Simulation summary

| formula | case | method | remark | result |
|---|---|---|---|---|
| CH$_{3}$C(C)CH$_{2}$(a) → CH$_{3}$C(C)CH(a) + H(a) on the Ru(10$\bar{1}$5) facet | - | RPBE//rev-vdW-DF2 | not checked against measurements | reaction energy E$_{rxn}$, non-interacting separate adsorbates -0.40 eV |
| HCOOH* + O* → HCOO* + OH* over Mo(110) at an O precoverage of 10.7 per nm² | 1.12 nm² surface supercell | optB88-vdW//rev-vdW-DF2 | not checked against measurements; the layer rearranges into a lower form than its reference; the layer has a lower arrangement that the search missed | reaction energy E$_{rxn}$, non-interacting separate adsorbates -0.60 eV |
| amorphous SiO2 with 4.1 OH per nm² | reaction [C4H10O2Si]H* + Hf(NMe2)4 → [C4H10O2Si]Hf(NMe2)3* + HNMe2 (Hf(NMe2)4 = tetrakis(dimethylamido)hafnium) at a full inhibitor layer of butyltrihydroxysilane (bound by Si(nBu)(OH)3 + H* → SiC4H11O2* + H2O; 2.8 per nm²), 1.45 nm² cell | HSE06-D3(BJ)//r²SCAN+rVV10 | not checked against measurements; one patch of a glass that a learned potential made; the slab has a lower form | reaction energy before product desorption, relative to the separated reactants -1.90 eV; overall reaction energy, separated reactants to separated products -1.33 eV |
| decomposition of CH$_{2}$C(CH)N* into CH$_{2}$CCH* and N* over Ni/Si-terminated NiSi(010) (lattice constants ordered b < a < c) | - | RPBE//rev-vdW-DF2 | not checked against measurements | reaction energy E$_{rxn}$, non-interacting separate adsorbates -0.83 eV |
| the reaction RuCl4* + Si* → RuCl3* + SiCl* on Ru/Si-terminated CsCl-type RuSi(110) | - | RPBE//rev-vdW-DF2 | this method puts whole depositions too far uphill | reaction energy E$_{rxn}$, non-interacting separate adsorbates -1.29 eV |
| TiNCl₃* dissociation into TiCl₃* and N* on the N/Ti-terminated TiN(100) surface | - | r²SCAN+rVV10//rev-vdW-DF2 | this method puts whole depositions too far uphill | reaction energy E$_{rxn}$, non-interacting separate adsorbates 2.66 eV |
| Si(100)-(2×1), with one H on each dimer atom | etch step (*Si)2(*SiH)SiH + Cl2(g) → (*Si)(*SiH)SiHCl + *SiCl (Cl2 breaking the Si-Si back bond), 1.18 nm² cell | r²SCAN+rVV10 | not checked against measurements; other bonds change too | product energy with respect to the separated reactants -2.16 eV |
| W(C$_{2}$H$_{5}$)Cl$_{4}$(a) → W(C$_{2}$H$_{4}$)Cl$_{4}$(a) + H(a) on the W(110) facet | - | RPBE//rev-vdW-DF2 | this method puts whole depositions too far uphill | reaction energy E$_{rxn}$, non-interacting separate adsorbates -0.49 eV |